Computed values

r²SCAN+rVV10 gives a free-standing (111) film of 5 cation layers cut from non-polar orthorhombic (Pbcn) ZrO2 (indexed on a 5.0 × 5.6 × 5.2 Å cell, with 4 H2O taken up on each face per 48 Å² cell) (remark: not checked against measurements; the Pbcn crystal isn't quite a minimum; the bare film is only metastable; some molecules are loosely bound and turn easily; sensitive to the arrangement of H) an ionization potential change ΔI compared with the bare slab (bulk valence band top to vacuum level, both faces averaged) of -0.34 eV.

r²SCAN+rVV10 predicts that a slab model of the tetragonal Hf0.5Zr0.5O2 (110) surface (P42/nmc, free-standing, 6 cation layers) (indexed on a 3.6 × 3.6 × 5.2 Å cell, Hf and Zr in alternate planes, with 1 NH3 taken up on each face per 26 Å² cell) (remark: not checked against measurements; the bare film is only metastable; it may have no barrier to the lower form; sensitive to the arrangement of H; only metastable) has an ionization potential change ΔI compared with the bare slab (bulk valence band top to vacuum level, both faces averaged) of -1.46 eV.